free-standing 2H-WS2 monolayer with Ga at the S site / r2SCAN+rVV10 (remark: such values missed their lab check) / charge-state transition level (+1/0) referenced to the VBM: 0.55 eV / charge-state transition level (+1/0) under the CBM: 1.42 eV / ε(+1/0) − E_vac: -5.40 eV / charge-state transition level (0/−1) referenced to the VBM: 1.59 eV / charge-state transition level (0/−1) under the CBM: 0.38 eV / ε(0/-1) − E_vac: -4.36 eV
a vacancy of Se in free-standing monolayer 2H-MoSe2 / dielectric-dependent range-separated hybrid r2SCAN (remark: such values missed their lab check) / charge-state transition level (+1/0) referenced to the VBM: -0.01 eV / charge-state transition level (+1/0) under the CBM: 2.44 eV / ε(+1/0) − E_vac: -5.99 eV / charge-state transition level (0/−1) referenced to the VBM: 1.74 eV / charge-state transition level (0/−1) under the CBM: 0.70 eV / ε(0/-1) − E_vac: -4.25 eV
wurtzite GaN (P63mc), Cl at the N position / HSE06 + a hydrogenic model with r2SCAN's band mass (remark: the host's gap may be too narrow) / charge-state transition level (+2/+1) referenced to the VBM: 3.10 eV / charge-state transition level (+2/+1) under the CBM: 0.11 eV / charge-state transition level (+1/0) referenced to the VBM: 3.19 eV / charge-state transition level (+1/0) under the CBM: 0.03 eV
zinc-blende GeSi (F-43m), Zn on Si's site / r2SCAN with HSE06 band edges (remark: may be too deep; only probably shallow) / charge-state transition level (0/−1) referenced to the VBM: 0.23 eV / charge-state transition level (0/−1) under the CBM: 0.86 eV
sinoite (Si2ON2), interstitial Cr atom / r2SCAN with HSE06 band edges (remark: a lower state may be missing; less sure for a partly filled d or f shell; the host's gap may be too narrow) / charge-state transition level (+1/−1) referenced to the VBM: 5.13 eV / charge-state transition level (+1/−1) under the CBM: 1.48 eV / charge-state transition level (−1/−2) referenced to the VBM: 5.76 eV / charge-state transition level (−1/−2) under the CBM: 0.86 eV
4H-SiC (P63mc), interstitial Fe / G0W0 from r2SCAN + r2SCAN relaxation energies (remark: a lower state may be missing; less sure for a partly filled d or f shell; the host's gap may be too narrow; not converged with the cell's size; not checked against measurements) / charge-state transition level (−1/−2) referenced to the VBM: 2.81 eV
GaAl7N8 (Cm), interstitial Mo, an ordered alloy / r2SCAN with HSE06 band edges (remark: a lower state may be missing; less sure for a partly filled d or f shell; the host's gap may be too narrow) / charge-state transition level (+1/0) referenced to the VBM: 3.70 eV / charge-state transition level (+1/0) under the CBM: 1.53 eV
cubic Sc2O3 (Ia-3), Ti at the Sc position, Wyckoff 8a site, 6-fold coordinated by O, mean neighbour distance 2.12 Å / r2SCAN with HSE06 band edges (remark: less sure for a partly filled d or f shell; the host's gap may be too narrow; this method missed its lab check) / charge-state transition level (+1/0) referenced to the VBM: 3.95 eV / charge-state transition level (+1/0) under the CBM: 1.75 eV / charge-state transition level (0/−1) referenced to the VBM: 5.21 eV / charge-state transition level (0/−1) under the CBM: 0.48 eV
Hf_Mo with adjacent adsorbed H in monolayer 2H-MoS2 without substrate / rev-vdW-DF2 (remark: the same atoms are lower as another defect; such values missed their lab check) / charge-state transition level (+1/0) referenced to the VBM: -0.21 eV / charge-state transition level (+1/0) under the CBM: 1.94 eV / ε(+1/0) − E_vac: -6.37 eV / charge-state transition level (0/−1) referenced to the VBM: 0.66 eV / charge-state transition level (0/−1) under the CBM: 1.07 eV / ε(0/-1) − E_vac: -5.50 eV
monoclinic HfO2, Sn at the Hf position neighboring F at the O position, most favourable atomic arrangement for each defect charge / DD-r2SCAN (remark: its two charges lie on unlike sites or axes; not checked against measurements) / charge-state transition level (+1/−1) referenced to the VBM: 4.80 eV / pressure derivative of the (+1/-1) level position above the valence-band maximum: 50 meV/GPa / pressure coefficient of the (+1/-1) transition level relative to the conduction band, as depth below the CBM: -42 meV/GPa
GeAsSe (Pnna), interstitial Ru / DD-RSH-CAM (remark: a lower state may be missing; less sure for a partly filled d or f shell; this method missed its lab check) / charge-state transition level (−1/−2) referenced to the VBM: 2.14 eV / charge-state transition level (−1/−2) under the CBM: 0.34 eV
CuAu-ordered Ga0.5Al0.5As (P-4m2), Cr at the Al position, atomically ordered alloy / r2SCAN with HSE06 band edges (remark: less sure for a partly filled d or f shell; a charge may not be stable; this method missed its lab check) / charge-state transition level (−1/−2) referenced to the VBM: 1.75 eV / charge-state transition level (−1/−2) under the CBM: 0.10 eV